Task: estimate the r²SCAN result for decohesion at a (10-10) layer of manganese atoms substituting for tantalum in tantalum nitride [#187] (WC-type lattice, Mn density 2.95 nm⁻² or 1 in 4 primitive plane cells, charge-neutral cell, cut between atomic layers 1.70 Å apart, exposing N on one side and Ta on the other) (remark: r2SCAN probably overstates the clean faces' magnetism).
Answer: rigid separation energy (at a rigid opening of 2.2 Å) 5.441 J/m² and rigid separation energy (rigidly separated, far apart) 5.795 J/m²

Task: estimate the r²SCAN result for brittle cleavage parallel to the (10-10) crystallographic plane of indium phosphide [#186] (wurtzite phase, interplanar distance 2.41 Å at the cut, each surface terminated by In and P).
Answer: rigid separation energy (at a rigid opening of 1.4 Å) 1.492 J/m², rigid separation energy (at a rigid opening of 1.9 Å) 1.760 J/m², rigid separation energy (at a rigid opening of 2.6 Å) 1.924 J/m², rigid separation energy (at a rigid opening of 3.6 Å) 1.992 J/m² and rigid separation energy (rigidly separated, far apart) 2.019 J/m²

Task: estimate the r²SCAN result for decohesion at a (0001) layer of arsenic atoms substituting for ruthenium in ruthenium [#194] (As areal density 3.95 nm⁻², i.e. 1 per 4 in-plane primitive cells, uncharged cell, interlayer spacing 2.13 Å at the cut) (remark: r2SCAN probably overstates the clean faces' magnetism).
Answer: rigid separation energy (at a rigid opening of 0.25 Å) 0.402 J/m², rigid separation energy (at a rigid opening of 0.45 Å) 1.002 J/m², rigid separation energy (at a rigid opening of 0.65 Å) 1.622 J/m², rigid separation energy (at a rigid opening of 0.9 Å) 2.321 J/m², rigid separation energy (at a rigid opening of 1.4 Å) 3.359 J/m² and rigid separation energy (at a rigid opening of 2.2 Å) 4.171 J/m²

Task: estimate the r²SCAN result for brittle cleavage parallel to the (10-10) crystallographic plane of silica [#152] (α-quartz, Si/O termination pair, cut between layers 0.61 Å apart).
Answer: rigid separation energy (at a rigid opening of 1.05 Å) 4.718 J/m², rigid separation energy (at a rigid opening of 1.4 Å) 5.769 J/m², rigid separation energy (at a rigid opening of 1.9 Å) 6.396 J/m², rigid separation energy (at a rigid opening of 2.6 Å) 6.382 J/m² and rigid separation energy (at a rigid opening of 3.6 Å) 6.415 J/m²

Task: estimate the r²SCAN result for brittle cleavage parallel to the (100) crystallographic plane of barium fluoride [#225] (fluorite structure, the atoms of one plane divided between the two faces, both surfaces F-terminated) (remark: this cut was chosen for its relaxed work, and a flat one may break fewer bonds).
Answer: rigid separation energy (at a rigid opening of 1.05 Å) 1.010 J/m², rigid separation energy (at a rigid opening of 1.4 Å) 1.349 J/m², rigid separation energy (at a rigid opening of 1.9 Å) 1.672 J/m², rigid separation energy (at a rigid opening of 2.6 Å) 1.896 J/m², rigid separation energy (at a rigid opening of 3.6 Å) 2.002 J/m² and rigid separation energy (rigidly separated, far apart) 2.037 J/m²

Task: estimate the r²SCAN result for cleavage through a sheet of interstitial H in the (01-12) plane of LiTaO3 [R3c] (LiNbO3-type structure, 7.12 H per nm² or 2 per primitive cell of the plane, neutral cell, cut between atomic planes 1.03 Å apart, with Li outermost on one side and O on the other).
Answer: rigid separation energy (at a rigid opening of 0.25 Å) 0.215 J/m², rigid separation energy (at a rigid opening of 0.45 Å) 0.539 J/m², rigid separation energy (at a rigid opening of 0.65 Å) 0.878 J/m², rigid separation energy (at a rigid opening of 0.9 Å) 1.255 J/m², rigid separation energy (at a rigid opening of 1.4 Å) 1.786 J/m² and rigid separation energy (at a rigid opening of 2.2 Å) 2.174 J/m²

Q: What does r²SCAN give for brittle cleavage parallel to the (111) crystallographic plane of tungsten disilicide [#139] (C11b structure, cleaved between layers 0.37 Å apart, both surfaces Si-terminated)?
A: The rigid separation energy (at a rigid opening of 1.4 Å) is 4.429 J/m², the rigid separation energy (at a rigid opening of 1.9 Å) is 5.119 J/m², the rigid separation energy (at a rigid opening of 2.6 Å) is 5.471 J/m², the rigid separation energy (at a rigid opening of 3.6 Å) is 5.619 J/m² and the rigid separation energy (rigidly separated, far apart) is 5.681 J/m².

Task: estimate the r2SCAN+rVV10 result for cleavage on the (0001) plane of WS2 [P63/mmc] (2H polytype, cut between atomic planes 3.12 Å apart, with S outermost on both sides).
Answer: rigid separation energy (at a rigid opening of 1.4 Å) 0.206 J/m², rigid separation energy (at a rigid opening of 1.9 Å) 0.259 J/m², rigid separation energy (at a rigid opening of 2.6 Å) 0.305 J/m², rigid separation energy (at a rigid opening of 3.6 Å) 0.342 J/m² and rigid separation energy (rigidly separated, far apart) 0.397 J/m²

Task: estimate the r²SCAN result for decohesion at a (001) layer of manganese atoms substituting for molybdenum in molybdenum disilicide [#139] (C11b-type structure, Mn coverage 2.44 nm⁻² (1 per 4 in-plane primitive cells), neutral supercell, cut across a 1.33 Å interplanar gap, both faces Si-terminated).
Answer: rigid separation energy (at a rigid opening of 2.2 Å) 4.467 J/m² and rigid separation energy (rigidly separated, far apart) 4.824 J/m²

Task: estimate the r²SCAN result for cleavage through a sheet of Fe on Ti sites in the (100) plane of TiN [Fm-3m] (2.79 Fe per nm² or 1 per 4 primitive cells of the plane, neutral cell, cut between atomic planes 2.12 Å apart, with Ti and N outermost on both sides).
Answer: rigid separation energy (at a rigid opening of 2.2 Å) 3.274 J/m² and rigid separation energy (rigidly separated, far apart) 3.538 J/m²

Q: What does r²SCAN give for decohesion at a (111) layer of phosphorus atoms substituting for iridium in iridium [#225] (P areal density 3.91 nm⁻², i.e. 1 per 4 in-plane primitive cells, uncharged cell, interlayer spacing 2.22 Å at the cut)?
A: The rigid separation energy (at a rigid opening of 0.25 Å) is 0.468 J/m², the rigid separation energy (at a rigid opening of 0.45 Å) is 1.140 J/m², the rigid separation energy (at a rigid opening of 0.65 Å) is 1.812 J/m², the rigid separation energy (at a rigid opening of 0.9 Å) is 2.521 J/m², the rigid separation energy (at a rigid opening of 1.4 Å) is 3.439 J/m² and the rigid separation energy (at a rigid opening of 2.2 Å) is 4.032 J/m².

Task: estimate the r²SCAN result for brittle cleavage parallel to the (100) crystallographic plane of magnesium aluminate [#227] (spinel structure, cut between atomic planes 0.90 Å apart, O outermost on one side and Mg on the other) (remark: may depend on the slab's thickness).
Answer: rigid separation energy (rigidly separated, far apart) 5.739 J/m²

Q: What does r²SCAN give for brittle cleavage parallel to the (10-10) crystallographic plane of zirconium [#194] (fracture between adjacent planes of atoms initially 1.87 Å apart) (remark: r2SCAN probably overstates the clean faces' magnetism)?
A: The rigid separation energy (at a rigid opening of 0.15 Å) is 0.059 J/m², the rigid separation energy (at a rigid opening of 0.3 Å) is 0.216 J/m², the rigid separation energy (at a rigid opening of 0.45 Å) is 0.429 J/m², the rigid separation energy (at a rigid opening of 0.6 Å) is 0.674 J/m², the rigid separation energy (at a rigid opening of 0.8 Å) is 1.023 J/m² and the rigid separation energy (at a rigid opening of 1.05 Å) is 1.457 J/m².

Task: estimate the GGA-PBEsol result for decohesion at a (100) layer of aluminum atoms substituting for iron in iron [#229] (Al areal density 3.22 nm⁻², i.e. 1 per 4 in-plane primitive cells, uncharged cell, interlayer spacing 1.39 Å at the cut).
Answer: rigid separation energy (at a rigid opening of 0.25 Å) 0.364 J/m², rigid separation energy (at a rigid opening of 0.45 Å) 0.985 J/m², rigid separation energy (at a rigid opening of 0.65 Å) 1.723 J/m², rigid separation energy (at a rigid opening of 0.9 Å) 2.634 J/m², rigid separation energy (at a rigid opening of 1.4 Å) 3.910 J/m² and rigid separation energy (at a rigid opening of 2.2 Å) 5.011 J/m²

Task: estimate the r²SCAN result for cleavage on the (100) plane of CdSe [F-43m] (cut between atomic planes 1.53 Å apart, with Se outermost on one side and Cd on the other) (remark: may depend on the slab's thickness).
Answer: rigid separation energy (rigidly separated, far apart) 2.904 J/m²

Task: estimate the r²SCAN result for brittle cleavage parallel to the (100) crystallographic plane of Cu3Pt [#221] (L12, cleavage-plane spacing 1.84 Å, Cu+Pt-terminated on one side and Cu-terminated on the other).
Answer: rigid separation energy (at a rigid opening of 1.4 Å) 2.771 J/m², rigid separation energy (at a rigid opening of 1.9 Å) 3.300 J/m², rigid separation energy (at a rigid opening of 2.6 Å) 3.641 J/m², rigid separation energy (at a rigid opening of 3.6 Å) 3.790 J/m² and rigid separation energy (rigidly separated, far apart) 3.832 J/m²